Within transition-state theory on PBEsol, a single Rh adatom at an A-type step on Rh(111) with 50% Ge in the edge row, at every other site (remark: the same calculation in r2SCAN+rVV10 missed its lab check on barriers; the adatom is metastable, as it's lower once it enters or rearranges the surface; the added element's arrangement is assumed; the prefactor is assumed, and may be tenfold off; only a scale, as the barrier is under 3 kT) is found to have a rate per path of descending the step by exchange (25 °C) of 1.3e+11 s⁻¹, a rate per path of descending the step by exchange (100 °C) of 2.2e+11 s⁻¹, a rate per path of descending the step by exchange (250 °C) of 4.1e+11 s⁻¹ and a rate per path of descending the step by exchange (400 °C) of 5.7e+11 s⁻¹.
a single Cu adatom at a B-type step on Cu(111) with Ru in every other edge site was studied in transition-state theory on RPBE with PBEsol's prefactor (remark: the same calculation in r2SCAN+rVV10 missed its lab check on barriers; the added element's arrangement is assumed; the prefactor is assumed, and may be tenfold off; only a scale, as the barrier is under 3 kT), where its rate per path of descending the step by exchange (100 °C) equals 9.4e+10 s⁻¹, its rate per path of descending the step by exchange (250 °C) equals 2.2e+11 s⁻¹ and its rate per path of descending the step by exchange (400 °C) equals 3.6e+11 s⁻¹.
Within transition-state theory on PBEsol, a single Ru adatom at an A step (with a square microfacet), with Zn in every third site of its edge, of Ru(0001) (remark: the same calculation in r2SCAN+rVV10 missed its lab check on barriers; the adatom is metastable, as it's lower once it enters or rearranges the surface; the added element's arrangement is assumed; the prefactor is assumed, and may be tenfold off) is found to have a rate per path of descending the step by exchange (25 °C) of 5500 s⁻¹, a rate per path of descending the step by exchange (100 °C) of 320000 s⁻¹, a rate per path of descending the step by exchange (250 °C) of 3.3e+07 s⁻¹ and a rate per path of descending the step by exchange (400 °C) of 4.3e+08 s⁻¹.
the isolated Au adatom on Al(111) at an A step (square microfacet) was studied in transition-state theory on PBEsol with r2SCAN+rVV10's prefactor (remark: the same calculation in r2SCAN+rVV10 missed its lab check on barriers; the prefactor is assumed, and may be tenfold off; only a scale, as the barrier is under 3 kT), where its rate per path of descending the step by exchange (25 °C) equals 1.3e+12 s⁻¹, its rate per path of descending the step by exchange (100 °C) equals 1.3e+12 s⁻¹, its rate per path of descending the step by exchange (250 °C) equals 1.3e+12 s⁻¹ and its rate per path of descending the step by exchange (400 °C) equals 1.3e+12 s⁻¹.
a single Mo adatom at an A step (with a square microfacet) of Co(0001) was studied in transition-state theory on RPBE (remark: the same calculation in r2SCAN+rVV10 missed its lab check on barriers; functionals disagree on its spin; the prefactor is assumed, and may be tenfold off; only a scale, as the barrier is under 3 kT), where its rate per path of descending the step by exchange (400 °C) equals 2.9e+11 s⁻¹.
a single Ir adatom at a B-type step on Ir(111) with Ge in every other edge site was studied in transition-state theory on RPBE with r2SCAN+rVV10's prefactor (remark: the same calculation in r2SCAN+rVV10 missed its lab check on barriers; the adatom is metastable, as it's lower once it enters or rearranges the surface; the added element's arrangement is assumed; the prefactor is assumed, and may be tenfold off; only a scale, as the barrier is under 3 kT), where its rate per path of descending the step by exchange (250 °C) equals 1.3e+11 s⁻¹ and its rate per path of descending the step by exchange (400 °C) equals 2.5e+11 s⁻¹.
one adsorbed Au atom at a B-type step (triangular, {111}-like step face) on Au(111) was studied in transition-state theory on r2SCAN+rVV10 (remark: this method missed its lab check on barriers; the prefactor is assumed, and may be tenfold off), where its rate per path of descending the step by exchange (25 °C) equals 9.8e+06 s⁻¹, its rate per path of descending the step by exchange (100 °C) equals 1.1e+08 s⁻¹, its rate per path of descending the step by exchange (250 °C) equals 1.6e+09 s⁻¹ and its rate per path of descending the step by exchange (400 °C) equals 7.1e+09 s⁻¹.
Within transition-state theory on RPBE with PBEsol's prefactor, isolated Ru(ads) at step B (triangular microfacet) of Pt(111) (remark: the same calculation in r2SCAN+rVV10 missed its lab check on barriers; the prefactor is assumed, and may be tenfold off) is found to have a rate per path of descending the step by exchange (25 °C) of 7.4e+06 s⁻¹, a rate per path of descending the step by exchange (100 °C) of 9.9e+07 s⁻¹, a rate per path of descending the step by exchange (250 °C) of 1.9e+09 s⁻¹ and a rate per path of descending the step by exchange (400 °C) of 9.7e+09 s⁻¹.
an Mo adatom at a close-packed step on Mo(110) with Sn at alternate step-edge sites was studied in transition-state theory on PBEsol with r2SCAN+rVV10's prefactor (remark: the same calculation in r2SCAN+rVV10 missed its lab check on barriers; the adatom is metastable, as it's lower once it enters or rearranges the surface; the added element's arrangement is assumed; the prefactor is assumed, and may be tenfold off), where its rate per path of descending the step by exchange (25 °C) equals 5.3 s⁻¹, its rate per path of descending the step by exchange (100 °C) equals 1100 s⁻¹, its rate per path of descending the step by exchange (250 °C) equals 510000 s⁻¹ and its rate per path of descending the step by exchange (400 °C) equals 1.5e+07 s⁻¹.
Within transition-state theory on RPBE with r2SCAN+rVV10's prefactor, a single Ag adatom at a B step (with a triangular microfacet) of Ag(111) (remark: the same calculation in r2SCAN+rVV10 missed its lab check on barriers; the prefactor is assumed, and may be tenfold off) is found to have a rate per path of descending the step by exchange (25 °C) of 9.2e+08 s⁻¹, a rate per path of descending the step by exchange (100 °C) of 4e+09 s⁻¹, a rate per path of descending the step by exchange (250 °C) of 2.1e+10 s⁻¹ and a rate per path of descending the step by exchange (400 °C) of 5.3e+10 s⁻¹.